We ran DD-PBE0 on HSE06 geometries on vanadium on the Hf site in m-HfO₂ (charge -1, spin 1, about C1 symmetry) and found that its total hafnium spin population is 0.02 electrons, its total oxygen spin population is 0.09 electrons and its total vanadium spin population is 1.89 electrons.